{"compound": "Hf₂SSe₃", "space_group": "P2/m", "system": "atomically thin sheet, 2 layers", "method": "HSE06+D3", "average distance from each atom to its closest neighbor [Å]": 2.605, "z_max − z_min of the atomic positions [Å]": 9.499, "mean layer spacing [Å]": 6.295}
{"compound": "RbSb", "space_group": "P2₁/c", "system": "(010) surface plane, 17.9 Å film", "method": "DFT-r2SCAN", "average distance from each atom to its closest neighbor [Å]": 3.260, "film thickness (nucleus to nucleus) [Å]": 16.93, "shortest interatomic distance d_min [Å]": 2.744}
{"compound": "AuCa₂O₂Br", "space_group": "R3̄m", "system": "(112̄0) surface plane, 3.8 Å film", "method": "DFT-HSE06", "average distance from each atom to its closest neighbor [Å]": 2.198, "film thickness (nucleus to nucleus) [Å]": 2.391, "shortest interatomic distance d_min [Å]": 1.993}
{"compound": "Pd6Ge2Sb", "space_group": "P-62m", "system": "(10-10) surface, 6.2 Å film", "method": "DFT-r2SCAN", "average distance from each atom to its closest neighbor [Å]": 2.519, "film thickness (nucleus to nucleus) [Å]": 4.367, "shortest interatomic distance d_min [Å]": 2.460}
{"compound": "Al₃FeMn₂", "space_group": "P4/mmm", "system": "(110) surface plane, 6.0 Å film", "method": "DFT-PBEsol", "average distance from each atom to its closest neighbor [Å]": 2.479, "film thickness (nucleus to nucleus) [Å]": 4.314, "shortest interatomic distance d_min [Å]": 2.415}
{"compound": "SnAu", "space_group": "Pnma", "system": "(100) surface plane, 17.3 Å film", "method": "DFT-r2SCAN", "average distance from each atom to its closest neighbor [Å]": 2.792, "film thickness (nucleus to nucleus) [Å]": 15.28, "shortest interatomic distance d_min [Å]": 2.767}
{"compound": "CuCa₃N₂O", "space_group": "P4/mmm", "system": "(110) surface plane, 12.3 Å film", "method": "DFT-r2SCAN", "average distance from each atom to its closest neighbor [Å]": 2.104, "film thickness (nucleus to nucleus) [Å]": 10.01, "shortest interatomic distance d_min [Å]": 1.791}
{"compound": "LiC6", "space_group": "P6/mmm", "system": "(10-10) surface, 7.5 Å film", "method": "DFT-r2SCAN", "average distance from each atom to its closest neighbor [Å]": 1.484, "film thickness (nucleus to nucleus) [Å]": 6.108, "shortest interatomic distance d_min [Å]": 1.288}
{"compound": "BiIn3S6", "space_group": "P21/m", "system": "(010) surface, 7.7 Å film", "method": "DFT-r2SCAN", "average distance from each atom to its closest neighbor [Å]": 2.481, "film thickness (nucleus to nucleus) [Å]": 7.711, "shortest interatomic distance d_min [Å]": 2.406}
{"compound": "Pt₃LaSb", "space_group": "I4mm", "system": "(100) surface plane, 10.4 Å film", "method": "DFT-r2SCAN", "average distance from each atom to its closest neighbor [Å]": 2.656, "film thickness (nucleus to nucleus) [Å]": 9.968, "shortest interatomic distance d_min [Å]": 2.523}
{"compound": "GaIn₄As₂Sb₃", "space_group": "Imm2", "system": "(100) surface plane, 8.9 Å film", "method": "DFT-r2SCAN", "average distance from each atom to its closest neighbor [Å]": 2.662, "film thickness (nucleus to nucleus) [Å]": 8.180, "shortest interatomic distance d_min [Å]": 2.438}
{"compound": "Pt₆Fe₇", "space_group": "R3̄m", "system": "(101̄1) surface plane, 12.2 Å film", "method": "DFT-PBEsol", "average distance from each atom to its closest neighbor [Å]": 2.482, "film thickness (nucleus to nucleus) [Å]": 11.60, "shortest interatomic distance d_min [Å]": 2.319}
{"compound": "AuV₂S₄", "space_group": "Imm2", "system": "(110) surface plane, 9.2 Å film", "method": "DFT-r2SCAN", "average distance from each atom to its closest neighbor [Å]": 2.277, "film thickness (nucleus to nucleus) [Å]": 8.331, "shortest interatomic distance d_min [Å]": 2.141}
{"compound": "NbTeI3", "space_group": "P2/c", "system": "sheet, 1 layer", "method": "r²SCAN+D3(BJ)", "average distance from each atom to its closest neighbor [Å]": 2.799, "z_max − z_min of the atomic positions [Å]": 6.009, "lattice parameter along the a axis [Å]": 7.229, "unit-cell edge length b [Å]": 13.70}
{"compound": "SnPd", "system": "(110)-oriented film, about 10 Å thick, with Ge for the outermost Sn", "method": "DFT-PBEsol", "average distance from each atom to its closest neighbor [Å]": 2.573, "z_max − z_min of the atomic positions [Å]": 8.475, "nearest-neighbor distance between a substituted site and the rest of the film [Å]": 2.415}
{"compound": "Y3Fe4Ga4", "space_group": "I-43m", "system": "(001) surface, 3.6 Å film", "method": "DFT-PBEsol", "average distance from each atom to its closest neighbor [Å]": 2.565, "film thickness (nucleus to nucleus) [Å]": 2.824, "shortest interatomic distance d_min [Å]": 2.245}
{"compound": "GaLa₂Te", "space_group": "R3̄m", "system": "(112̄0) surface plane, 6.5 Å film", "method": "DFT-r2SCAN", "average distance from each atom to its closest neighbor [Å]": 2.988, "film thickness (nucleus to nucleus) [Å]": 5.266, "shortest interatomic distance d_min [Å]": 2.545}
{"compound": "Bi₂InTi₅", "space_group": "I4/mcm", "system": "(100) surface plane, 10.6 Å film", "method": "DFT-r2SCAN", "average distance from each atom to its closest neighbor [Å]": 2.795, "film thickness (nucleus to nucleus) [Å]": 9.287, "shortest interatomic distance d_min [Å]": 2.716}
{"compound": "Mg2IrZn2", "space_group": "C2/c", "system": "(001) surface, 6.6 Å film", "method": "DFT-r2SCAN", "average distance from each atom to its closest neighbor [Å]": 2.567, "film thickness (nucleus to nucleus) [Å]": 5.212, "shortest interatomic distance d_min [Å]": 2.433}
{"compound": "Sn₄CuCo", "space_group": "P4/mmm", "system": "(101) surface plane, 10.8 Å film", "method": "DFT-r2SCAN", "average distance from each atom to its closest neighbor [Å]": 2.649, "film thickness (nucleus to nucleus) [Å]": 9.185, "shortest interatomic distance d_min [Å]": 2.545}
{"compound": "Mo₈WTa₂", "space_group": "C2/m", "system": "(001) surface plane, 6.8 Å film", "method": "DFT-r2SCAN", "average distance from each atom to its closest neighbor [Å]": 2.599, "film thickness (nucleus to nucleus) [Å]": 5.755, "shortest interatomic distance d_min [Å]": 2.523}
{"compound": "D1a Ni₄W", "system": "(101) surface plane, 6.0 Å film", "method": "DFT-r2SCAN", "average distance from each atom to its closest neighbor [Å]": 2.415, "film thickness (nucleus to nucleus) [Å]": 5.129, "shortest interatomic distance d_min [Å]": 2.393}
{"compound": "SnAgSb", "space_group": "F4̄3m", "system": "(110) surface plane, 11.9 Å film", "method": "DFT-r2SCAN", "average distance from each atom to its closest neighbor [Å]": 2.835, "film thickness (nucleus to nucleus) [Å]": 9.606, "shortest interatomic distance d_min [Å]": 2.789}
{"compound": "SrPdAuSn2", "space_group": "P4/nmm", "system": "(100) surface, 9.3 Å film", "method": "DFT-r2SCAN", "average distance from each atom to its closest neighbor [Å]": 2.813, "film thickness (nucleus to nucleus) [Å]": 7.778, "shortest interatomic distance d_min [Å]": 2.639}
{"compound": "Ir₂TaScCa", "space_group": "I4̄m2", "system": "(100) surface plane, 8.7 Å film", "method": "DFT-r2SCAN", "average distance from each atom to its closest neighbor [Å]": 2.627, "film thickness (nucleus to nucleus) [Å]": 6.918, "shortest interatomic distance d_min [Å]": 2.419}
{"compound": "Hg3ZnTe4", "space_group": "I-42m", "system": "(100) surface, 16.0 Å film", "method": "DFT-r2SCAN", "average distance from each atom to its closest neighbor [Å]": 2.784, "film thickness (nucleus to nucleus) [Å]": 16.56, "shortest interatomic distance d_min [Å]": 2.651}
{"compound": "aluminium niobate", "space_group": "P2/c", "system": "(001) surface plane, 9.7 Å film", "method": "DFT-HSE06", "average distance from each atom to its closest neighbor [Å]": 1.849, "film thickness (nucleus to nucleus) [Å]": 8.933, "shortest interatomic distance d_min [Å]": 1.802}
{"compound": "AlAu", "space_group": "P6₃/mcm", "system": "(0001) surface plane, 4.8 Å film", "method": "DFT-r2SCAN", "average distance from each atom to its closest neighbor [Å]": 2.499, "film thickness (nucleus to nucleus) [Å]": 2.735, "shortest interatomic distance d_min [Å]": 2.499}
{"compound": "Cd3ZnS3Te", "space_group": "Cm", "system": "(010) surface, 4.1 Å film", "method": "DFT-HSE06", "average distance from each atom to its closest neighbor [Å]": 2.405, "film thickness (nucleus to nucleus) [Å]": 3.149, "shortest interatomic distance d_min [Å]": 2.257}
{"compound": "NiCo₂Y₃", "space_group": "P4/mmm", "system": "(110) surface plane, 4.7 Å film", "method": "DFT-r2SCAN", "average distance from each atom to its closest neighbor [Å]": 2.534, "film thickness (nucleus to nucleus) [Å]": 2.996, "shortest interatomic distance d_min [Å]": 2.513}
{"compound": "CsLaTe2", "space_group": "R3m", "system": "(11-20) surface, 9.3 Å film", "method": "DFT-HSE06", "average distance from each atom to its closest neighbor [Å]": 3.261, "film thickness (nucleus to nucleus) [Å]": 7.723, "shortest interatomic distance d_min [Å]": 3.054}
{"compound": "B1 zinc(II) oxide", "system": "(110) surface plane, 7.6 Å film", "method": "DFT-r2SCAN", "average distance from each atom to its closest neighbor [Å]": 2.061, "film thickness (nucleus to nucleus) [Å]": 5.925, "shortest interatomic distance d_min [Å]": 2.041}